Simulation summary

crystal & symmetry & functional & remark & V/N [Å³/atom] \\
\hline
SrPb5Te6 & C2/m & r2SCAN0 & - & 35 \\
Pb$_2$MgS$_3$ & P$\bar{3}$m1, No. 164 & r2SCAN & - & 24 \\
SrNbNiAs2 & I-4m2 & PET-OMat-S (machine-learned potential) & - & 21 \\
ordered Mg$_{0.5}$Zn$_{0.5}$S & P$\bar{4}$m2, No. 115 & PET-OMat-S (machine-learned potential) & - & 22 \\
ordered Mg$_{0.6}$Zn$_{0.4}$O & Immm, No. 71 & rigid-ion Morse (force field) & - & 9 \\
Rh$_2$B$_3$ & P6$_3$/mmc, No. 194 & SCAN & - & 10 \\
ZrAuAl$_2$ & P4/mmm, No. 123 & EAM (force field) & doubtful: it relaxed to a cell whose proportions differ from the given one's by over 8% & 19 \\
Pb$_2$Sn$_2$ZnTe$_5$ & P3m1, No. 156 & r2SCAN+SOC & - & 34 \\
POF & Pna21 & HSE06+D3(BJ) & - & 17 \\
ZrSn3S3Se5 & P3m1 & LDA & - & 23 \\
ordered Ga$_{2.5}$Al$_{0.5}$As$_2$Bi & P3m1, No. 156 & PET-OMAD-S (machine-learned potential) & - & 25 \\
FeNiSb & P$\bar{6}$2m, No. 189 & HSE06 & not the ground state & 16 \\